Calculated properties

When La2RuIr (I4/mmm) (no spin) is calculated with r²SCAN+rVV10, the energy of formation is -0.3 eV/atom.

When La2RhSi2 (C2/m) is calculated with r2SCAN, the energy of formation is -0.9 eV/atom.

When the Co-Ni-Ga compound CoNiGa3 (P3m1, trigonal) is calculated with r2SCAN, the energy of formation is -0.3 eV/atom.

We ran r2SCAN on BaCaO4C4N4 (I-4, tetragonal) and found that its energy of formation is -1.2 eV/atom.

We ran r2SCAN on the Na-Pa compound NaPa4 (P4/nmm, tetragonal) and found that its energy of formation is 0.2 eV/atom.

We ran r2SCAN on Cd2(SO3)(SO4) (Pm) and found that its energy of formation is -1.4 eV/atom.

We ran r2SCAN on the Th-Au-Pb compound ThAuPb (F-43m, cubic) and found that its energy of formation is -0.5 eV/atom.

We ran PBEsol on PdPtSb2 (palladium platinum antimonide) (P-3m1, trigonal) and found that its energy of formation is -0.4 eV/atom.

We ran r2SCAN on CsKMg2F6 (cesium potassium magnesium fluoride) (P4/mmm, tetragonal) and found that its energy of formation is -3.5 eV/atom.

We ran r2SCAN on PrRuSi (praseodymium ruthenium silicide) (P4/nmm, tetragonal) and found that its energy of formation is -0.8 eV/atom.

When Cs3TaS4 (cesium tantalum sulfide) (I-43m, cubic) is calculated with r²SCAN+rVV10, the energy of formation is -1.5 eV/atom.

When trisodium vanadate (Pnma, orthorhombic) is calculated with r2SCAN, the energy of formation is -2.4 eV/atom. Measurements on Na3VO4 (phase not stated) find a formation enthalpy of -1757.9 kJ/mol (298 K).

We ran r2SCAN on TbNi3B2 (terbium nickel boride) (P6/mmm, hexagonal) and found that its energy of formation is -0.5 eV/atom.

We ran r2SCAN on MgO (Fm-3m) and found that its energy of formation is -3.0 eV/atom. Experimentally, it has a formation enthalpy of -601.7 kJ/mol (298.15 K, coarse-grained).

We ran PBEsol on ErFe2B2 (erbium iron boride) (I4/mmm, tetragonal) and found that its energy of formation is -0.5 eV/atom.

We ran r2SCAN on the Ac-Ni-In compound AcNi4In (Cmmm, orthorhombic) and found that its energy of formation is -0.2 eV/atom.

We ran HSE06+D3 on SnGeO3 (P21/c, monoclinic) and found that its energy of formation is -1.6 eV/atom.

When NdNiGa2 (Cmmm) is calculated with r2SCAN, the energy of formation is -0.7 eV/atom.

We ran HSE06+D3 on SnS2 (R-3m) and found that its energy of formation is -0.5 eV/atom. When SnS2 (P-3m1) is measured, the formation enthalpy is -153.6 kJ/mol, or -0.5307 eV/atom (298 K).

When the Co-Al compound CoAl3 (Pnma, orthorhombic) is calculated with r2SCAN, the energy of formation is -0.3 eV/atom. Measurements on CoAl3 (phase not stated) find a formation enthalpy of -36.4 kcal/mol, or -0.395 eV/atom (298 K).

We ran r²SCAN+D4 on lithium selenate (Fddd, orthorhombic) and found that its energy of formation is -1.6 eV/atom. Experimentally, Li2SeO4 (R-3) has a formation enthalpy of -1127.7 kJ/mol (single crystal, 298.15 K, solution calorimetry).

We ran r2SCAN on CsLiLu2O4 (cesium lithium lutetium oxide) (R3m, rhombohedral) and found that its energy of formation is -3.0 eV/atom.

When Ca26CuS27 (I4/mmm) is calculated with r2SCAN, the energy of formation is -2.3 eV/atom.

We ran PBE on the Cs-Cu-Au compound CsCu4Au4 (P4/mmm, tetragonal) and found that its energy of formation is 0.1 eV/atom.